## AlGaNP (P1)
r2SCAN results
remark: doubtful: it includes the strain energy of another functional's geometry
energy of mixing from Al2NP and Ga2NP in the R3m structure: -20.70 meV/atom